Calculated properties

When LiAg<sub>2</sub>ScBi<sub>2</sub> [C2/m] is calculated with DFT (LDA) (remark: doubtful: the average over energy may be far from the value at the Fermi level itself, and can even change the other way), the DOS within ~0.4 eV of E<sub>F</sub> is 0.379 states/eV per atom.
We ran r2SCAN+rVV10 on ZrFeCo<sub>4</sub> [F-43m] (remark: doubtful: the average over energy may be far from the value at the Fermi level itself, and can even change the other way) and found that its DOS within ~0.4 eV of E<sub>F</sub> is 0.914 states/eV per atom and its DOS spin polarization near E<sub>F</sub> is -56.97 %.
We ran DD-RSH-CAM on a neutral Sc vacancy (V<sub>Sc</sub>) in Mg<sub>2</sub>ScSbO<sub>6</sub> [R3] (40-atom cell) (remark: doubtful) and found that its calculated largest energy gap near the Fermi level is 4.356 eV.
When the (11-20) surface of HgIn4P4S [R3m] (4.2 Å film) is calculated with DFT-HSE06, the calculated direct gap E<sub>g</sub>,dir is 2.590 eV.
When a (1 1 0) slab of WSnS<sub>3</sub>Se [Imm2] (5.1 Å film) is calculated with DFT-r2SCAN, the calculated bandgap is 0.00 eV.
We ran PET-OMat-S (machine-learned potential) on a (11-20) slab of LaHfAs<sub>2</sub> [R-3m] (10.0 Å film) and found that its γ<sub>surf</sub> is 1.10 J m⁻².
We ran r2SCAN+SOC on Pd<sub>4</sub>Pt<sub>2</sub>Ge<sub>3</sub> [Amm2] and found that its DOS within ~0.4 eV of E<sub>F</sub> is 0.230 states/eV per atom.
When a (1 0 0) slab of Fe<sub>2</sub>Pd<sub>6</sub>Ag [C2/m] (8.1 Å film) is calculated with DFT (LDA) (remark: doubtful: it includes the strain energy of another functional's geometry), the γ<sub>surf</sub> is 2.22 J m⁻².
When MnPt<sub>4</sub>Ni<sub>4</sub> [I4/mmm] is calculated with DFT-r2SCAN, the lattice parameter along the a axis is 8.019 Å, the c lattice constant is 3.700 Å, the mass per unit volume is 14.94 g cm⁻³, the average nearest-neighbor distance ⟨d<sub>NN</sub>⟩ is 2.583 Å and the average distance from Ni to its 12 nearest neighbors is 2.634 Å.
When the (110) surface of TiTa4Nb5 [P4/mmm] (9.3 Å film) is calculated with DFT-PBEsol, the DOS within ~0.2 eV of E<sub>F</sub> is 1.452 states/eV per atom.
When MgZn<sub>6</sub>O<sub>7</sub> [Imm2] is calculated with DFT-r2SCAN, the lattice parameter along the a axis is 3.224 Å, the unit-cell parameter b is 22.54 Å and the c lattice constant is 4.545 Å.
We ran HSEsol on a (0 0 1) slab of Pd<sub>5</sub>S<sub>2</sub> [C2/c] (10.7 Å film) and found that its calculated bandgap is 0.00 eV.
When Cr<sub>2</sub>Ga<sub>2</sub>Se<sub>5</sub>S [Cm] is calculated with vdW-DF2, the net spin moment is 0.60 Bohr magnetons per atom.
We ran B3PW91 on KRbCs<sub>4</sub>Sb<sub>2</sub> [P-6m2, #187] and found that its calculated largest energy gap near the Fermi level is 1.119 eV and its calculated electronic gap between occupied and empty levels is 1.119 eV.
When an isolated sheet of NbCoTe<sub>2</sub> [Cmce] (2 layers) is calculated with HSE06+D3(BJ), the DOS within ~0.2 eV of E<sub>F</sub> is 0.317 states/eV per atom.
When neutral Mg on the Zr site (Mg<sub>Zr</sub>) in MgZrPdAg [F-43m] (32-atom cell, from the pure elements) is calculated with MS-PBEl (remark: doubtful: it includes the strain energy of another functional's geometry), the formation enthalpy is 0.05 eV.